Simulation summary

formula & symmetry & functional & remark & net moment [μB/atom] \\
\hline
K2V(BO3)2 & R-3m, no. 166 & r2SCAN+rVV10 & the magnetic order is undecided & 0.09 \\
MgNi8 & I4/mmm, no. 139 & r2SCAN & - & 0.52 \\
K2TlClF4 & P4/mmm, no. 123 & r2SCAN & - & 0.00 \\
ScZrRu2Ge2 & P-62m, no. 189 & PBE & - & 0.00 \\
YI3 & P63/mmc & HSE06+D3 & - & 0.00 \\
PrCo6B3 & R32 & PBE & 4f moments left out & 0.12 \\
K2FeO3 & P21/c, no. 14 & r2SCAN+U & - & 0.00 \\
HfTaMo4 & F-43m, no. 216 & PBE & - & 0.00 \\
RuReO4 & I41md, no. 109 & r2SCAN & the magnetic order is undecided & 0.13 \\
LiGaSn2 & I41/amd & r2SCAN & - & 0.00 \\
La2RuSn2 & C2/m & r2SCAN & - & 0.09 \\
TiNiAl2 & Cmcm, no. 63 & r2SCAN & - & 0.00 \\
sodium perrhenate & F-43m, no. 216 & r2SCAN & - & 0.00 \\
K3PdAs & Cmcm & PBE & - & 0.00 \\
Tl2AuSbSe3 & P213 & r2SCAN+rVV10 & - & 0.00 \\
Np3Ru2Bi & P4/mmm, no. 123 & PBE & - & 1.86 \\
Ni2BeAl & P4/mmm, no. 123 & r2SCAN & the magnetic order is undecided & 0.06 \\
CsSc2Se6 & Immm & r2SCAN & - & 0.00 \\
Ga2SnS4 & P3m1, no. 156 & r2SCAN+rVV10 & - & 0.00 \\
Mg2SeI2 & P-3m1, no. 164 & r2SCAN+rVV10 & - & 0.00 \\
B1 lithium bromide & - & r2SCAN+rVV10 & - & 0.00 \\
Na2ReCl6 & R-3, no. 148 & r2SCAN+rVV10 & - & 0.00 \\
TiTcSi & P4/nmm, no. 129 & r2SCAN & - & 0.25 \\
Mg6Ni7Be16 & Fm-3m, no. 225 & r2SCAN & - & 0.00 \\
Hg2CdTe3 & Cmc21, no. 36 & r2SCAN+rVV10 & - & 0.00 \\
RbLi3SiO4 & P2, no. 3 & r2SCAN & - & 0.00 \\
BaSi(BO3)2 & R-3c, no. 167 & r2SCAN & - & 0.00 \\
Ba2Ru3In & R-3m & r2SCAN & the magnetic order is undecided & 0.49 \\
BaLa2S4 & I-42d, no. 122 & r2SCAN & - & 0.00 \\
LiFe2F6 & P321, no. 150 & r2SCAN & the magnetic order is undecided & 0.66 \\
RbMnF5 & C2/c, no. 15 & r2SCAN+U & - & 0.00 \\
NaCuSnSe2 & P4/nmm, no. 129 & HSEsol & - & 0.00 \\